[HSE] Cu2HgSiTeS3 (Cm): formation enthalpy = -0.42 eV atom⁻¹
[GGA-PBEsol] orthorhombic Sc3As2Se (Immm, No. 71): shear modulus = 61 GPa, modulus of elasticity = 149 GPa
[r²SCAN] Zr2Be3Si (Fmmm): formation enthalpy = -0.51 eV atom⁻¹
[r2SCAN+rVV10] Ho2Mn2O7 pyrochlore: formation enthalpy = -3.05 eV atom⁻¹
[r²SCAN] Mg3Se2S (Cc): ε_STH − ε_VBM = 0.63 eV, EST (hole) = 0.184 eV
[r2SCAN+rVV10] trigonal Sc3Ni2Ir (P-3m1, No. 164): shear modulus = 56 GPa, modulus of elasticity = 147 GPa
[r2SCAN+rVV10] tetragonal Be4Te3Se(114) surface (P-4m2, No. 115): γ_surf = 0.57 J m-2
[r2SCAN+U+rVV10] orthorhombic Ti3VO8 (C222, No. 21): formation enthalpy = -2.98 eV atom⁻¹